First-principles data

wurtzite-stannite Cu2ZnGeS4 (Pmn21)
functional: r2SCAN meta-GGA
net moment: 0.00 μB/atom

BaO4W (I4_1/amd)
functional: HSE06 hybrid DFT
computed band gap: 6.09 eV

rocksalt-derived Mg2N3Nb (C2/m), compare: structure
functional: DFT (PBEsol)
volume in PBEsol: 10.32 Å³ per atom
formation energy in PBEsol: -1.119 eV per atom

Mn2O4Si (Pnma)
functional: r2SCANh
band gap by r2SCANh: 3.40 eV
excess of the least direct gap over the band gap by r2SCANh: 0.00 eV

Cl7Mn2Mo (P1)
functional: r2SCAN+rVV10
density: 3.26 g/cm³
energy above competing phases: 20 meV/atom
cohesive energy: 3.70 eV/atom

As2Fe2Rb (I4/mmm)
functional: r2SCAN+rVV10
density: 5.18 g/cm³
cohesive energy: 3.72 eV/atom

NaNiAsO4 (R-3)
functional: r2SCAN+U
volume: 13.4 Å³/atom

AcCeF6 (P2_1/m)
functional: r2SCAN+rVV10
energy of formation: -4.51 eV/atom

Li2MgF4 (Imma)
functional: r2SCAN+U
net moment: 0.00 μB/atom

Cs2BiCl5 (C2/m)
functional: r2SCAN+rVV10
energy above competing phases: 10 meV/atom

Be2CsF5 (P4_132)
functional: r2SCAN0
energy of formation: -3.53 eV/atom

AlBLi2 (F-43m)
functional: r2SCAN meta-GGA
computed least direct gap: 2.70 eV

Cl4Re (Cmce)
functional: r2SCAN+rVV10
spin polarisation of a current along its best direction: 0.0 %
largest altermagnetic splitting: 0.00 eV
mean altermagnetic splitting: 0.000 eV
lead of the best altermagnetic order over the best other: -1.6 meV per magnetic atom

Ga2IrPt3Sc2 (Pn-3m)
functional: DFT (PBE)
energy of formation: -0.87 eV/atom

BaLaO6TlW (F-43m)
functional: r2SCAN meta-GGA
net moment: 0.00 μB/atom

NTi8 (P-3m1)
functional: DFT (PBE)
density: 4.64 g/cm³
energy above competing phases: 32 meV/atom
cohesive energy: 5.69 eV/atom
states at Fermi level: 1.03 per eV per atom